According to r2SCAN molecular dynamics, the recoil ejection of Cl from the surface of initially bare Mo(100), then modified (added Cl: 2.5 per nm²) (kick along the outward normal to the Cl atom, which has 2 Cl-Mo bonds to the surface and is outermost, 0.79 nm² cell at 0 K, one trajectory after a recoil of 4.989 eV) (remark: the fragment may still share charge with the slab where its flight was stopped) has an attractive force drawing Cl back to the surface after 10.13 fs of 2.13 eV/Å, an attractive force drawing Cl back to the surface after 22.11 fs of 2.05 eV/Å, an attractive force drawing Cl back to the surface after 36.32 fs of 1.51 eV/Å, an attractive force drawing Cl back to the surface after 50.33 fs of 1.06 eV/Å and an attractive force drawing Cl back to the surface after 70.07 fs of 0.60 eV/Å.
According to r2SCAN molecular dynamics, the recoil ejection of Cl from the surface of initially bare α-quartz SiO2(0001), closed by siloxane bridges, then modified (added HCl: 0.7 per nm²) (kick along the outward normal to the Cl atom, which has 1 Cl-Si bond to the surface and is outermost, 1.44 nm² cell at 0 K, one trajectory after a recoil of 6.191 eV) has an attractive force drawing Cl back to the surface after 10.3 fs of 3.60 eV/Å, an attractive force drawing Cl back to the surface after 20.8 fs of 3.14 eV/Å, an attractive force drawing Cl back to the surface after 34.3 fs of 2.40 eV/Å, an attractive force drawing Cl back to the surface after 52.3 fs of 1.04 eV/Å, an attractive force drawing Cl back to the surface after 76.3 fs of 0.55 eV/Å and an attractive force drawing Cl back to the surface after 104.8 fs of 0.23 eV/Å.
At the r2SCAN molecular dynamics level, the recoil ejection of Cl from the surface of Si0.5Ge0.5(100)-(2×1), with one H on each dimer atom, then modified (H replaced by Cl: 3.3 per nm²) (kick along the outward normal to the Cl atom, which has 1 Cl-Si bond to the surface and is outermost, 1.22 nm² cell at 0 K, one trajectory after a recoil of 5.075 eV) shows an attractive force drawing Cl back to the surface after 10.13 fs of 2.56 eV/Å, an attractive force drawing Cl back to the surface after 22.36 fs of 2.30 eV/Å, an attractive force drawing Cl back to the surface after 35.56 fs of 1.87 eV/Å, an attractive force drawing Cl back to the surface after 53.16 fs of 1.36 eV/Å and an attractive force drawing Cl back to the surface after 77.36 fs of 0.45 eV/Å.
At the r2SCAN molecular dynamics level, the recoil ejection of Cl from the surface of initially bare cubic TaN(100), then modified (added Cl: 10.4 per nm²) (one trajectory with 5.141 eV imparted along the outward normal to the topmost atom, Cl, held to the surface by 1 Cl-Ta bond, 0.77 nm² surface cell at 0 K) shows an attractive force drawing Cl back to the surface after 9.92 fs of 1.94 eV/Å, an attractive force drawing Cl back to the surface after 21.26 fs of 2.18 eV/Å, an attractive force drawing Cl back to the surface after 34.33 fs of 1.89 eV/Å, an attractive force drawing Cl back to the surface after 49.64 fs of 1.31 eV/Å, an attractive force drawing Cl back to the surface after 66.46 fs of 0.85 eV/Å and an attractive force drawing Cl back to the surface after 88.92 fs of 0.41 eV/Å.